DFT results

Task: estimate the r²SCAN+rVV10 result for TiCl4 on an otherwise clean Au(111) surface (0.86 intact molecules per nm²) (remark: the real surface's reconstruction is left out).
Answer: shortest nonbonded distance from adsorbate Cl to surface Au 3.13 Å and largest change in Ti-Cl bond length on adsorption 0.013 Å